1. YLu3B4 (space group Cm): r²SCAN+D3(BJ) density of electronic states g(E) within roughly 0.4 eV on either side of the Fermi level 0.551 states/eV per atom, alloy formation enthalpy from the Cmcm parent compounds YB and LuB 4.566 meV atom⁻¹
2. VWGe4 (space group C2/m): optB88-vdW density of electronic states g(E) within roughly 0.4 eV on either side of the Fermi level 0.405 states/eV per atom
3. TiAl (space group Pnma): PBEsol density of electronic states g(E) within roughly 0.4 eV on either side of the Fermi level 0.710 states/eV per atom
4. HfPdSn (space group Cmcm): HLE17 density of electronic states g(E) within roughly 0.4 eV on either side of the Fermi level 0.639 states/eV per atom